Simulation summary

Compound; Space group; Functional; V/N [A^3/atom]
Mg-Pd compound MgPd5; #65; PET-OMat-S (machine-learned potential); 15.5